Simulation summary

[hybrid DFT (HSE06)] BaPt2Zn2 (I4/mmm, tetragonal), neutral vacancy on the Ba sublattice (V_Ba), supercell size: 25 atoms: near-Fermi-level density of states (DOS, window half-width ≈ 0.4 eV) = 0.286 states/eV per atom